DFT results

1. Ca₃Cl₆Hg₃O₆Pb₂Sn (Cm): HSE06 energy of mixing from CaPbHgO2Cl2 and CaSnHgO2Cl2 in the Cm structure -4.153 meV/atom
2. Ca3Sn2PbHg3O6Cl6 (Cm): HSE12s (remark: doubtful: it includes the strain energy of another functional's geometry) energy of mixing from CaPbHgO2Cl2 and CaSnHgO2Cl2 in the Cm structure -4.631 meV/atom